* cubic NbCs₂I₆ (No. 225), +2.4% biaxial (110) strain at constant perpendicular cell length: r2SCAN meta-GGA (remark: doubtful: a missing or small moment may come from starting with too little spin, or none) density of states N(E) averaged over approximately E_F ± 0.2 eV 1.238 states/eV per atom
* Nb3Ru (Pm-3n), +0.5% uniaxial strain along [111]: DFT (PBEsol) density of states N(E) averaged over approximately E_F ± 0.2 eV 0.726 states/eV per atom, total energy per atom referenced to zero strain 0.210 meV per atom, uniaxial stress (tension positive) 0.806 GPa
* Ag2SrSnSe4 (I-42m): WC density of states N(E) averaged over approximately E_F ± 0.2 eV 0.061 states/eV per atom
* monoclinic Cu₄AgIr₃ (No. 8): HSE06 hybrid DFT density of states N(E) averaged over approximately E_F ± 0.2 eV 0.733 states/eV per atom
* trigonal Al₂NbZr₃N₂ (No. 156): DFT-LDA density of states N(E) averaged over approximately E_F ± 0.2 eV 0.474 states/eV per atom
* tetragonal In₃CuCo₄ (No. 123): DFT-LDA density of states N(E) averaged over approximately E_F ± 0.2 eV 1.133 states/eV per atom, spin polarization near E_F -49.05 %, maximum spin magnetic moment on a single atom 0.960 Bohr magnetons
* cubic Cu₇Fe (No. 225), same cell size and shape as FeIr₇: BEEF-vdW density of states N(E) averaged over approximately E_F ± 0.2 eV 0.945 states/eV per atom, spin polarization near E_F -64.95 %, maximum spin magnetic moment on a single atom 2.866 Bohr magnetons
* In2B3N4As (Imm2): N12 (remark: doubtful: the k-mesh, or the interpolation on it, may be too coarse) density of states N(E) averaged over approximately E_F ± 0.2 eV 0.209 states/eV per atom
* monoclinic Sc₄PAsSb₂ (No. 10): HSE06 hybrid DFT density of states N(E) averaged over approximately E_F ± 0.2 eV 0.116 states/eV per atom
* cubic Co₄NbLa (No. 216): DFT (PBEsol) density of states N(E) averaged over approximately E_F ± 0.2 eV 1.301 states/eV per atom
* tetragonal AlCu₂Zr₅ (No. 139): SCAN+rVV10 density of states N(E) averaged over approximately E_F ± 0.2 eV 0.770 states/eV per atom
* tetragonal In₄PdPt (No. 123), same cell size and shape as PtPdSn₄: DFT (PBEsol) density of states N(E) averaged over approximately E_F ± 0.2 eV 0.410 states/eV per atom
* rhombohedral SnAlPd (No. 160): r2SCAN meta-GGA density of states N(E) averaged over approximately E_F ± 0.2 eV 0.379 states/eV per atom, avg. Fermi velocity v_F 7.309 10⁵ m/s
* trigonal Al₂FeSn₄O (No. 164): GAM density of states N(E) averaged over approximately E_F ± 0.2 eV 0.564 states/eV per atom, spin polarization near E_F -42.57 %, maximum spin magnetic moment on a single atom 2.918 Bohr magnetons
* monoclinic Sn₂Si₄GeC (No. 6), under an applied pressure of 6 GPa: AM05 density of states N(E) averaged over approximately E_F ± 0.2 eV 0.122 states/eV per atom
* hexagonal GaMgLa (No. 194): HSE06 hybrid DFT density of states N(E) averaged over approximately E_F ± 0.2 eV 0.378 states/eV per atom